Computed values

| formula | space group | case | theory | remark | result |
|---|---|---|---|---|---|
| geikielite (MgTiO3) | R-3 | -3% uniaxial strain along [11-20], other dimensions held | PBEsol | - | strain energy Es 10.26 meV per atom; tension-positive uniaxial stress -10.39 GPa |
| rhombohedral As4GaIn4P | R3m, No. 160 | +1.2% uniaxial strain along [0001] | PBEsol | - | average volume per atom 26.7 Å3/atom |
| Ni6GeSi2 | P31m | on the lattice of Pd6GeSi2 | LAK | doubtful | average DOS within approximately ±0.2 eV of the Fermi level 0.335 states/eV per atom |
| W6PtCu | Pm-3 | - | revPBE | doubtful: it includes the strain energy of another functional's geometry | formation energy 0.18 eV atom⁻¹ |
| tetragonal C3Si | P-4m2, No. 115 | +4.5% biaxial strain in the (001) plane | PET-MAD-S 1.6+D3(BJ) (machine-learned potential) | - | strain energy Es 56.36 meV per atom; average in-plane normal stress (+ tensile, − compressive) 23.72 GPa |
| rhombohedral AlInMgO4 | R3m, No. 160 | +2% uniaxial strain along [1-100], other dimensions held | SevenNet-0 (machine-learned potential) | without LO-TO splitting | top zone-centre optical mode 657 cm^-1 |
| hexagonal GeInPd4 | P-6m2, No. 187 | - | PET-MAD-S 1.6 (machine-learned potential) | - | lowest zone-centre optic mode frequency (negative when imaginary) -41.76 cm^-1 |
| β-indium monoselenide | P6_3/mmc, No. 194 | - | vdW-DF-cx | - | average volume per atom 30.0 Å3/atom |
| zirconium disulfide | - | atomically thin sheet, +2.4% uniaxial strain in its plane, at right angles to a shortest lattice vector | MACE-MPA-0 (machine-learned potential) | - | lowest zone-centre optic mode frequency (negative when imaginary) 152.4 cm^-1 |
| trigonal C3Si2Ti | P3m1, No. 156 | - | GLLB-SC | - | effective mass of electrons 0.74 mₑ |
| monoclinic Ag2S3Sb2Te3 | Cm, No. 8 | - | PBE | - | average volume per atom 29.8 Å3/atom |
| Sr2TiRuO6 | I4/m | - | AM05 | doubtful: the cells may be in different spin or electronic states, so their differences needn't come from the stated change | average DOS within approximately ±0.2 eV of the Fermi level 0.361 states/eV per atom |